Computed values

Calculations on the intermediate for Al-N bond breaking in aqueous H3PO4 etching of AlN (cluster model AlCl2(H2O)-NHAl(OH)2(H2O)) (3 further explicit waters, etchant at 1 mol/L, a path on which the metal first binds the new group; at this point: with the bond whole and a new group other than water on the metal) with B3LYP-D4/C-PCM yield a distance between the central Al and the leaving N of 1.984 Å. Calculations on the reaction O-WCl4* + ZnEt2 → O-WEtCl3* + ZnEtCl (ligand swap with a co-reactant; following O-H* + WCl5 → O-WCl4* + HCl; the grafted W is bonded to one O and one OH of the surface) on α-cristobalite SiO2(101) terminated by 4.9 non-geminal single silanol groups per nm² (1.63 nm² surface cell) with HSE06-D3(BJ)//r²SCAN+rVV10 (remark: not checked against measurements) yield an activation energy from the adsorbed state of 0.14 eV, a saddle-point energy relative to the separated reactants of -0.68 eV, an Eb,rev referenced to the adsorbed products of 0.98 eV and an overall energy barrier including desorption (largest rise from any state to a later one) of 0.82 eV. With LC-ωPBE, we obtain for an O vacancy near the interface between amorphous SiO2 and monolayer MoS2, SiO2 on top (4.5 Å into the amorphous SiO2 from interface 1, total charge 0, reaction: Si-Si + a free H atom → Si• + H-Si, or a bridge of H) (remark: one path at one site in one model; may include a change elsewhere in the stack; not checked against measurements) an energy of the transition state relative to the neutral site alone and a free H atom of 0.14 eV and an E_fin relative to the isolated neutral site and a free H atom of -0.66 eV. Calculations on Cu substituted for Si at the (211) twin boundary of C11b-type WSi2 (Si substitutional site, 2.5 Å off the boundary plane, 1 solute/0.85 nm²) with r2SCAN (remark: not checked against measurements) yield a segregation energy relative to a substitutional site in bulk WSi2 (negative = favorable segregation) of 0.19 eV. With RPBE on rescaled rev-vdW-DF2 geometries, we obtain for outward migration of fluorine at the Ni/Si-terminated (010) surface of NiSi (cell axes with b < a < c, 1.7 F/nm², from the most stable site within the top 2.15 Å out to the most stable site on the surface) (remark: not checked against measurements; metastable, as a structure with a displaced host atom lies lower; the saddle leads to a state with a displaced host atom; not the effective barrier, as the route passes a lower minimum that would trap the atom) a transition-state energy relative to the initial state, excluding zero-point energy of -0.01 eV. With LAK on r²SCAN geometries, we obtain for an O atom (bonded to 3 In and 1 Zn; to 2 In and 1 Zn without the defect; 2.89 Å from the defect) at interstitial H (charge +1; as a hydroxyl; nearest metals Zn at 2.4 Å, Zn at 2.4 Å, Zn at 2.5 Å, In at 2.7 Å and Zn at 2.7 Å) in indium zinc oxide (amorphous, 1 In per 5 Zn) (remark: such values missed their lab check; a learned potential made the glass) a ¹⁷O quadrupolar coupling constant C_Q of 2.78 MHz. With PBEsol ΔSCF on r²SCAN+rVV10 geometries, we obtain for a C atom (in C3NiO3; bonded to O and Ni; one of 3 alike) of the adsorbed product of the step Ni(CO)4 → Ni(CO)3* + CO on hydroxylated α-Al2O3(0001), with 15.3 bridging OH per nm² (coverage 0.73 per nm²) (remark: its lab check passed, but had no case like this; the product may have lower forms; less sure, as electrons probably drifted into a level that the hole pulls down) an EB(C 1s) (adsorbate-free surface E_vac = 0, calibrated to one experimental line) of 291.79 eV. With PW6B95-D3(BJ)//ωB97X-D3(BJ), we obtain for the abstraction reaction Si(OCH3)4 + F → Si(OCH2)(OCH3)3 + HF in the gas phase a molar reaction enthalpy ΔrH at T = 298 K of -158.1 kJ/mol. Calculations on Mg on B's site next to O on N's site in h-BN in P63/mmc (at the measured lattice, charge +1, spin 1/2, about Cs symmetry) with DD-PBE0 on HSE06 geometries yield a total spin population on the B atoms of 0.03 electrons, a total spin population on the Mg atoms of 0.00 electrons, a total spin population on the N atoms of 0.98 electrons and a total spin population on the O atoms of 0.00 electrons. With rev-vdW-DF2, we obtain for an ordered monolayer of the carboxylic acid C9H18O2 (R-COOH → RCOO* + ½ H2, R = octyl) on pristine NiAl(110) (packing density 3.46 molecules/nm², 2 per supercell) a n(gauche) for the tail bonds of 0 per cell, a mean number of adsorbate–substrate bonds of 2 per molecule and a mean bond length between adsorbate O and surface Al of 1.90 Å. Calculations on the transition state of the gas-phase abstraction Cu(Me-amd) + H → Cu(CH3NC(CH2)NCH3) + H2 (doublet path; Me-amd: N,N'-dimethylacetamidinate) with ωB97X-D3(BJ) yield a magnitude of the imaginary wavenumber of 1481 1/cm, a Σq_Hirshfeld (atoms of reactant 1) of 0.02 e and an excess of spin-up over spin-down electrons on the first reactant's atoms of 0.57. With r2SCAN, we obtain for Rh-doped Σ5 (310)[001] symmetric tilt grain boundary of bcc Mo (A = 0.78 nm² per solute) (remark: not checked against measurements) a ΔE_seg,FS from substitutional bulk Mo, solute in as-cleaved position, negative if bound of -1.47 eV. With r²SCAN+rVV10 on rescaled rev-vdW-DF2 geometries, we obtain for interstitial F in the subsurface region of the Si-terminated C49 TiSi2(021) surface (axes a < c < b, the most weakly bound atom of an adsorbed layer of 4.9 F atoms/nm² (4 per cell), with the others left on the surface, most stable site up to 2.37 Å deep) (remark: the same calculation in rev-vdW-DF2 missed its lab check on pure metals; the real surface would probably be partly covered by its own adatoms; metastable, as a structure with a displaced host atom lies over 1 eV lower) an energy with respect to surface-adsorbed F of 3.95 eV. With HSE06 on r²SCAN geometries, we obtain for an In atom (bonded to 6 O; 3.15 Å from the defect) at interstitial H (charge +1; as a hydroxyl; nearest metals Ga at 2.6 Å, In at 2.7 Å, In at 2.8 Å, In at 2.8 Å and Ga at 3.1 Å) in indium gallium oxide (amorphous, 2 In per 1 Ga) (remark: such values missed their lab check, which had only other elements; a learned potential made the glass) a ¹¹⁵In nuclear quadrupole coupling constant (C_Q) of 230 MHz. Calculations on the H_i–La_Hf complex in m-HfO2 (most stable geometry for each charge state) with HSE06 (remark: not checked against measurements) yield a trap level Et − Ev (0/+) of 0.51 eV, a shift per unit pressure of the (+1/0) defect level measured from the valence band edge, ET − EV of 1 meV/GPa and a d[EC − ε(+1/0)]/dP of -1 meV/GPa. Calculations on the protolytic equilibrium [Sn(C3H2O4)(H2O)2] ⇌ H⁺ + [Sn(C3H2O4)(OH)]⁻ + H2O in aqueous medium (ligand, in any protonation state: malonate) with r²SCAN-D4/SMD//B3LYP-D4 with no outer waters and a literature proton hydration energy (remark: the same calculation in ωB97M-V/SMD missed its lab check; the method's mean absolute error on like measurements is 4.0 log units) yield a pKa (25 °C) of 2.6. With rev-vdW-DF2, we obtain for SiH3SiH2 adsorbed on Si-terminated IrSi(011) (axes b < a < c) precovered with 7.6 Si per nm² (1.57 nm² cell) a net charge of the adsorbed species by Bader analysis of 0.10 e, a ΔΦ (after minus before adsorption) of -0.08 eV and a highest adsorbate normal-mode frequency (harmonic approximation) of 2152 1/cm. Calculations on the reaction Si-H* + Sb(OEt)3 → Si-Sb(OEt)2* + EtOH (ligand exchange on a hydrogen-ended surface) on Si(100)-(2×1) with H-Si-Si-H surface dimers (1.18 nm² surface cell) with transition-state theory on HSE06-D3(BJ)//r²SCAN+rVV10 (remark: not checked against measurements) yield a common logarithm of the rate constant in s⁻¹ for the adsorbed reactant to cross the barrier at 100 °C of 1.6, a common logarithm of the rate constant in s⁻¹ for the adsorbed reactant to cross the barrier at 200 °C of 4.0, a common logarithm of the rate constant in s⁻¹ for the adsorbed reactant to cross the barrier at 300 °C of 5.5 and a common logarithm of the rate constant in s⁻¹ for the adsorbed reactant to cross the barrier at 400 °C of 6.6. Calculations on the recoil ejection of O from the surface of rutile-phase TiO2(110), bare (O atom 1.11 Å below the topmost atom, with 3 O-Ti bonds to the surface, 11.02 eV recoil along the outward surface normal, 1.15 nm² cell, 0 K, single trajectory) with r²SCAN molecular dynamics yield a potential energy gained by the system at time 59.42 fs of 8.95 eV. With HSE06, we obtain for polar orthorhombic (Pca21) Hf0.5Zr0.5O2 with Ca on 6.25% of the cation sites and Ta on 12.5% of the cation sites (stress-free, one quasi-random Hf13Zr13Ta4Ca2O64 cell) (remark: not checked against measurements) an a of 5.264 Å, a b of 5.040 Å and a lattice parameter c of 5.080 Å. With r²SCAN+rVV10//rev-vdW-DF2, we obtain for the elementary step N2O* ⟶ N2* + O* on a Ru(0001) surface precovered with 2,3-dimethylbutadiene at 1.3 nm⁻² (1.59 nm² cell, dmbd: 2,3-dimethylbutadiene) (remark: the same calculation in rev-vdW-DF2 missed its lab check on clean surfaces' barriers; the clean surface's value is doubtful; the clean surface's cell may differ in width) a transition-state energy relative to that on the clean surface, both referenced to the gas phase of 0.09 eV. With r²SCAN ΔSCF on r²SCAN+rVV10 geometries, we obtain for an N atom (in C7H11NZr; bonded to 2 C and Zr; accepting an H bond from O) of the adsorbed product of the step O-H* + O-Zr(C5H5)(NMe2)2* → (O)2Zr(C5H5)(NMe2)* + HNMe2 (earlier: ZrCp(NMe2)3 binds at O-H and loses NMe2 as HNMe2) on La2O3(0001) (hexagonal, hydroxylated, 10.0 OH/nm²) (θ = 0.83 nm⁻²) (remark: its lab check passed, but had no case like this; one of several forms of this termination; the surface is metastable, as it has a lower form; the product may have lower forms; a little less sure, as it converged slowly) an EB(N 1s) (adsorbate-free surface E_vac = 0, calibrated to one experimental line) of 400.96 eV. With LAK on r²SCAN geometries, we obtain for a Zn atom (bonded to 4 O; 3.39 Å from the defect) at an O vacancy (charge +2; the missing O was bonded to 2 In and 1 Zn; nearest metals In at 2.4 Å, In at 2.4 Å, Zn at 2.7 Å, Zn at 3.0 Å and Zn at 3.4 Å) in indium zinc oxide (amorphous, 1 In per 3 Zn) (remark: such values missed their lab check; a learned potential made the glass) a ⁶⁷Zn C_Q of 22.6 MHz. Calculations on SiI4 adsorbed on Si/Ti-terminated Ti5Si3(0001) with detailed balance with unit sticking on r²SCAN+rVV10//rev-vdW-DF2 (remark: the same calculation in rev-vdW-DF2 missed its lab check on binding energies; run without spin, with rev-vdW-DF2's change with spin added; the program warned about an electronic state; some starts fell apart, so it may be short-lived) yield a log10(kd/s⁻¹) for desorption at 200 °C of -5.8, a log10(kd/s⁻¹) for desorption at 300 °C of -2.0 and a log10(kd/s⁻¹) for desorption at 400 °C of 0.7.